K3PdO3 (Cmcm) by a learned potential, which relaxed it where DFT didn't → volume, as a learned potential alone relaxes it 19.25 Å³ per atom, formation energy, as a learned potential alone relaxes it -1.089 eV per atom, energy above rivals, as a learned potential alone relaxes it 135 meV per atom
Na2C3O7 (P21) by a learned potential, which relaxed it where DFT didn't → volume, as a learned potential alone relaxes it 13.46 Å³ per atom, formation energy, as a learned potential alone relaxes it -1.675 eV per atom, energy above rivals, as a learned potential alone relaxes it 44 meV per atom
LaCuP (lanthanum copper phosphide) (I4₁md) by the learned potential PET-MAD, at its own relaxed structure and not DFT's → volume, as a learned potential alone relaxes it 19.95 Å³ per atom, formation energy, as a learned potential alone relaxes it -1.113 eV per atom, energy above rivals, as a learned potential alone relaxes it 97 meV per atom
LiNi₂Al₂Si (lithium nickel aluminum silicide) (P3̄m1) by the learned potential PET-OMATPES, at its own relaxed structure and not DFT's → volume, as a learned potential alone relaxes it 11.68 Å³ per atom, formation energy, as a learned potential alone relaxes it -0.434 eV per atom, energy above rivals, as a learned potential alone relaxes it 96 meV per atom
intermetallic HfMn₆Ga₆ (P6/mmm) by a learned potential, which relaxed it where DFT didn't → volume, as a learned potential alone relaxes it 14.55 Å³ per atom, formation energy, as a learned potential alone relaxes it -0.221 eV per atom, energy above rivals, as a learned potential alone relaxes it 36 meV per atom
BiNb₃O₉ (bismuth niobium oxide) (P3c1) by a learned potential, which relaxed it where DFT didn't → volume, as a learned potential alone relaxes it 13.73 Å³ per atom, formation energy, as a learned potential alone relaxes it -2.492 eV per atom, energy above rivals, as a learned potential alone relaxes it 79 meV per atom
LiOsO₃ (lithium osmium oxide) (Imma) by a learned potential, which relaxed it where DFT didn't → volume, as a learned potential alone relaxes it 9.77 Å³ per atom, formation energy, as a learned potential alone relaxes it -1.379 eV per atom, energy above rivals, as a learned potential alone relaxes it 39 meV per atom
SnCl2 (Amm2) by a learned potential, which relaxed it where DFT didn't → volume, as a learned potential alone relaxes it 25.26 Å³ per atom
intermetallic NdRu₂Ga₅ (Immm) by the learned potential PET-OMat, at its own relaxed structure and not DFT's → volume, as a learned potential alone relaxes it 18.37 Å³ per atom, formation energy, as a learned potential alone relaxes it -0.377 eV per atom, energy above rivals, as a learned potential alone relaxes it 111 meV per atom
Ba₃CrTe₄Cl (P6₃22) by a learned potential, which relaxed it where DFT didn't → volume, as a learned potential alone relaxes it 32.35 Å³ per atom, formation energy, as a learned potential alone relaxes it -1.629 eV per atom, energy above rivals, as a learned potential alone relaxes it 125 meV per atom
Co₂Be₃Si (cobalt beryllium silicide) (C2) by a learned potential, which relaxed it where DFT didn't → volume, as a learned potential alone relaxes it 9.06 Å³ per atom, formation energy, as a learned potential alone relaxes it -0.367 eV per atom, energy above rivals, as a learned potential alone relaxes it 11 meV per atom
Sr₂Ti₃Si₂O₁₂ (P1) by a learned potential, which relaxed it where DFT didn't → volume, as a learned potential alone relaxes it 12.46 Å³ per atom, formation energy, as a learned potential alone relaxes it -3.265 eV per atom, energy above rivals, as a learned potential alone relaxes it 97 meV per atom
YO₂H (Aea2) by a learned potential, which relaxed it where DFT didn't → volume, as a learned potential alone relaxes it 10.99 Å³ per atom, formation energy, as a learned potential alone relaxes it -2.898 eV per atom, energy above rivals, as a learned potential alone relaxes it 69 meV per atom
LaYSc2O6 (Cmcm) by the learned potential PET-MAD, at its own relaxed structure and not DFT's → volume, as a learned potential alone relaxes it 12.84 Å³ per atom, formation energy, as a learned potential alone relaxes it -3.819 eV per atom, energy above rivals, as a learned potential alone relaxes it 53 meV per atom
ScTi₄S₄ (scandium titanium sulfide) (Cm) by a learned potential, which relaxed it where DFT didn't → volume, as a learned potential alone relaxes it 17.13 Å³ per atom, formation energy, as a learned potential alone relaxes it -1.409 eV per atom, energy above rivals, as a learned potential alone relaxes it 162 meV per atom
intermetallic Ba₆PdPb (Immm) by a learned potential, which relaxed it where DFT didn't → volume, as a learned potential alone relaxes it 44.43 Å³ per atom, formation energy, as a learned potential alone relaxes it -0.354 eV per atom, energy above rivals, as a learned potential alone relaxes it 67 meV per atom
intermetallic HoMg₃Cu₂Ag₂ (Pn3̄m) by the learned potential PET-OMat, at its own relaxed structure and not DFT's → volume, as a learned potential alone relaxes it 18.95 Å³ per atom, formation energy, as a learned potential alone relaxes it -0.093 eV per atom, energy above rivals, as a learned potential alone relaxes it 148 meV per atom
Tb₂Rh₃Pd₃Ge₈ (terbium rhodium palladium germanide) (R3m) by the learned potential PET-OMat, at its own relaxed structure and not DFT's → volume, as a learned potential alone relaxes it 18.61 Å³ per atom, formation energy, as a learned potential alone relaxes it -0.532 eV per atom, energy above rivals, as a learned potential alone relaxes it 133 meV per atom
Zr₃Nb₂BeGe₃ (zirconium niobium beryllium germanide) (P6₃/mcm) by a learned potential, which relaxed it where DFT didn't → volume, as a learned potential alone relaxes it 16.87 Å³ per atom, formation energy, as a learned potential alone relaxes it -0.705 eV per atom, energy above rivals, as a learned potential alone relaxes it 28 meV per atom
TiO₂ (titanium oxide) (C2/c) by the learned potential PET-MAD, at its own relaxed structure and not DFT's → volume, as a learned potential alone relaxes it 10.91 Å³ per atom, formation energy, as a learned potential alone relaxes it -3.270 eV per atom, energy above rivals, as a learned potential alone relaxes it 70 meV per atom
IrBC₃N₃ (C2/m) by a learned potential, which relaxed it where DFT didn't → volume, as a learned potential alone relaxes it 13.05 Å³ per atom, formation energy, as a learned potential alone relaxes it 0.199 eV per atom, energy above rivals, as a learned potential alone relaxes it 543 meV per atom
Sr₃Fe₂AlO₈ (strontium iron aluminum oxide) (P4/mmm) by a learned potential, which relaxed it where DFT didn't → volume, as a learned potential alone relaxes it 12.05 Å³ per atom, formation energy, as a learned potential alone relaxes it -2.651 eV per atom, energy above rivals, as a learned potential alone relaxes it 57 meV per atom
Pb2CuO2I (C2/m) by a learned potential, which relaxed it where DFT didn't → volume, as a learned potential alone relaxes it 22.76 Å³ per atom, formation energy, as a learned potential alone relaxes it -0.875 eV per atom, energy above rivals, as a learned potential alone relaxes it 22 meV per atom
As4S7 (P-1) by a learned potential, which relaxed it where DFT didn't → volume, as a learned potential alone relaxes it 26.17 Å³ per atom, formation energy, as a learned potential alone relaxes it -0.044 eV per atom, energy above rivals, as a learned potential alone relaxes it 123 meV per atom